Simulation summary

LiCuRuF6 (C2, No. 5)
functional: r2SCAN+rVV10
mass per unit volume: 4.92 g/cm^3
formation energy with respect to competing phases: 21 meV atom⁻¹
E_coh: 4.14 eV per atom

CaUAs2 (R-3m, No. 166)
functional: DFT (r2SCAN)
mass per unit volume: 6.77 g/cm^3
formation energy with respect to competing phases: -22 meV atom⁻¹
E_coh: 4.64 eV per atom

Co2(TeO3)Cl2 (P21/m)
functional: r2SCAN+rVV10
mass per unit volume: 4.65 g/cm^3
formation energy with respect to competing phases: 21 meV atom⁻¹
E_coh: 4.11 eV per atom

La2YZr2Si4 (Pc, No. 7)
functional: DFT (r2SCAN)
mass per unit volume: 5.32 g/cm^3
E_coh: 5.51 eV per atom
Fermi-level density of states: 0.71 per eV per atom

LaCd3As3 (P63/mmc)
functional: DFT (r2SCAN)
mass per unit volume: 6.27 g/cm^3
formation energy with respect to competing phases: -31 meV atom⁻¹
E_coh: 2.94 eV per atom

NaV2O4 (Pmmn, No. 59)
functional: r2SCAN+U
mass per unit volume: 3.76 g/cm^3
formation energy with respect to competing phases: 35 meV atom⁻¹

La2GaAlO6 (P2_1/c, No. 14)
functional: DFT (r2SCAN)
mass per unit volume: 6.88 g/cm^3
formation energy with respect to competing phases: 6 meV atom⁻¹
E_coh: 6.42 eV per atom

Sr2Ru3O10 (C2/m, No. 12), NM calculation
functional: DFT (PBE)
mass per unit volume: 5.35 g/cm^3
E_coh: 5.14 eV per atom
Fermi-level density of states: 0.33 per eV per atom

(C3H7N)(C2N2S4) (P1)
functional: r2SCAN+D4
mass per unit volume: 1.52 g/cm^3
formation energy with respect to competing phases: 341 meV atom⁻¹

CaFe3O5 (Cmcm, No. 63)
functional: r2SCAN+U
mass per unit volume: 4.95 g/cm^3
formation energy with respect to competing phases: -4 meV atom⁻¹

TlNbF6 (R-3, No. 148), NM calculation
functional: r2SCAN+U
mass per unit volume: 4.43 g/cm^3

MgMn6In2Ga2Sn2 (P6/mmm, No. 191)
functional: DFT (r2SCAN)
mass per unit volume: 6.89 g/cm^3
formation energy with respect to competing phases: 26 meV atom⁻¹
E_coh: 3.04 eV per atom
Fermi-level density of states: 0.44 per eV per atom